DFT results

r2SCAN+rVV10 predicts that TaIr5 in C2/m, No. 12 has a calculated band gap of 0.00 eV.

HSE06 predicts that Mg2GdAu in I4/mmm, No. 139 has a net magnetic moment of 0.00 μB per atom.

HSE12 predicts that MnBAsO in Pmc21, No. 26 (external pressure of 3 GPa) has a largest spin moment on one atom of 4.159 μB.

PBEsol+D3(BJ) predicts that NaH in Fm-3m has a shear modulus (Hill average) of 23.83 GPa, a Young's modulus (Hill average) of 55.58 GPa, an elastic constant C11 of 59.86 GPa, an elastic constant C12 of 11.70 GPa and an elastic constant C44 of 23.66 GPa.

PBEsol predicts that CuNbSe3 in R-3, No. 148 has a calculated band gap of 0.00 eV.

HSE06 predicts that Cd3Zn4S5Se2 in R3m, No. 160 has a calculated band gap of 1.68 eV.

mBJ gives BaSrZr2O6 in Amm2, No. 38 (-2% equibiaxial strain in (100)) (remark: doubtful: the result may have an error that comes from the set-up or the analysis) a mean electron effective mass of 0.58 electron masses.

rev-vdW-DF2 gives S in P21/c, No. 14 (+2% (010) biaxial strain, out-of-plane dimension fixed) an energy relative to the unstrained cell of 0.563 meV/atom and a mean in-plane stress, positive in tension of 0.464 GPa.